{"formula": "TaAu2F3", "sg": "C2/m", "xc": "r²SCAN", "density [g/cm³]": 10.48, "energy above competing phases [meV/atom]": 138, "cohesive energy [eV/atom]": 4.87, "states at Fermi level [per eV per atom]": 0.35}
{"formula": "MgSiO3", "sg": "C2/m", "experiment": "MgSiO3 (enstatite, Pbca): band gap 8.8 eV (300 K, normal-incidence specular reflectance)", "xc": "HSE06", "calculated band gap [eV]": 6.6}
{"formula": "Fr3TeO3At", "sg": "P3", "xc": "r2SCANh", "calculated least direct gap [eV]": 4.66, "calculated band gap with spin-orbit coupling [eV]": 4.00, "density [g/cm³]": 5.34, "energy above competing phases [meV/atom]": 40}
{"formula": "Mn5Fe2O8", "sg": "P1", "xc": "r2SCAN+U", "calculated band gap [eV]": 1.0}
{"formula": "Mo2Se5", "sg": "R-3m", "xc": "r2SCAN+rVV10", "formation energy [eV/atom]": -0.5}
{"formula": "Co4B6O13", "sg": "I-43m", "xc": "r2SCAN+U", "density [g/cm³]": 4.02, "energy above competing phases [meV/atom]": -37}
{"formula": "lithium chromite (LiCrO2)", "sg": "P-3m1", "xc": "r2SCAN+U", "magnetic moment [μB/atom]": 0.0}
{"formula": "CuAuTa2Se5", "sg": "P21/m", "xc": "r2SCAN+rVV10", "density [g/cm³]": 8.67, "energy above competing phases [meV/atom]": 70, "cohesive energy [eV/atom]": 4.87, "states at Fermi level [per eV per atom]": 0.22}
{"formula": "NiAcO3", "sg": "Pm-3m", "xc": "r2SCAN+U", "bulk modulus [GPa]": 180}
{"formula": "LaCa", "sg": "R-3m", "case": "NSP calculation", "xc": "r²SCAN", "formation energy [eV/atom]": 0.1}
{"formula": "Ni2MoS5", "sg": "P63/mmc", "xc": "r2SCAN+rVV10", "remark": "the magnetic order is undecided", "magnetic moment [μB/atom]": 0.0}
{"formula": "NiW3", "sg": "Pm-3n", "xc": "r²SCAN", "calculated band gap [eV]": 0.0}